| formula | space group | case | theory | remark | theoretical band-gap energy [eV] |
|---|---|---|---|---|---|
| SnGeSTe | Cm, monoclinic | - | CAM-B3LYP | - | 2.82 |
| KLiO | Cmce, orthorhombic | under +1.5% shear between [100] and [010] | PBEsol | - | 2.60 |
| LaScPt₂ | Amm2, orthorhombic | - | HISS | - | 0.00 |
| In2NAs | P-4m2 | - | AM05 | - | 0.00 |
| Sr₃PCl₃ | Pm-3m, cubic | - | SCAN0 | - | 3.36 |
| AlBN₂ | P-4m2, tetragonal | - | HSE06 | - | 4.41 |
| Ba₂FeInO₆ | Fm-3m, cubic | - | PBEsol+DMFT | not the ground state | 1.42 |
| rhombohedral KNbO3 | R3m | - | HISS | - | 4.48 |